compound	case	functional	remark	total binding energy of the two coadsorbed reactants relative to the free molecules and surface (negative if bound) [eV]
SiO2(0001) (α-quartz, 9.7 geminal SiOH/nm²)	etch step (*O)2SiF2 + HCl(g) + NH3(g) → (*O)SiClF2 + *OH + NH3(g) (HCl breaking the Si-O back bond, with NH3 as the proton's relay), 1.44 nm² slab model	HSE06-D3(BJ)//r2SCAN+rVV10	not checked against measurements; a proton is already shared or passed in the adsorbed state	-1.54